| crystal | space group | system | theory | remark | result |
|---|---|---|---|---|---|
| strontium iron niobate (Sr2FeNbO6) | #14 | (010) surface, 11.1-Å-thick slab | GAM | not the ground state; doubtful: it includes the strain energy of another functional's geometry | E_surf 0.72 J/m2 |
| Cd2Ge2P3As | #5 | - | GGA-PBEsol | - | volume 22.8 Å3/atom |
| Hf4IrCo3 | #166 | neutral Co-on-Ir antisite defect, calculated in a cell of 32 atoms | GGA-PBEsol | - | density of states within about 0.4 eV of the Fermi energy 0.925 states/eV per atom; DOS spin polarization near E_F -7.35 %; net spin magnetization integrated over the cell 9.896 μ_B; largest single-site spin moment (m_max) 0.992 μ_B |
| MgCd2Te3 | #36 | - | HSE06 | - | volume 34.8 Å3/atom |
| Cs3RbMg4P4 | #107 | - | HSE06 | - | volume 28.9 Å3/atom |
| PdAg5Sn2 | #156 | neutral interstitial Sn, calculated in a cell of 32 atoms | r2SCAN-L | doubtful: the cell, or its vacuum, may be too small for this result | density of states within about 0.4 eV of the Fermi energy 0.326 states/eV per atom |
| vanadium(III) chloride (VCl3) | #162 | isolated sheet, 2-layer slab | HSE06+D3 | - | energy of cleavage 0.17 J/m2 |
| Ba2Ag3In6 | P-62m | (10-10) surface, 14.9 Å film | PET-OMAD-S (machine-learned potential) | - | E_surf 0.63 J/m2 |
| LiAgPb2Cl6 | #146 | Br dopant on a Cl site (site 2 of 2), site fraction 1/18 | GGA-PBEsol | - | theoretical maximum bandgap in the neighbourhood of the Fermi energy 3.103 eV; theoretical HOMO-LUMO gap 3.103 eV |
| Mo3Se4 | R-3 | I substituting for Se (3-fold site), 1 in 16 | LDA | doubtful: it includes the strain energy of another functional's geometry | ΔE_sub -0.32 eV |
| Hf2Pt4Se8TeS3 | P1 | - | r2SCAN+D3(BJ) | doubtful: it includes the strain energy of another functional's geometry | E_f -0.75 eV per atom |
| Sc3InAl3N7 | #8 | neutral interstitial O atom, relative to the pure elements, supercell of 42 atoms | LDA | doubtful: it includes the strain energy of another functional's geometry | formation energy E_f -0.76 eV |